DFT results

## MgPbO2, nanosheet, strained +1.5% along both in-plane axes
rSCAN results
remark: doubtful
ionization energy: 4.79 eV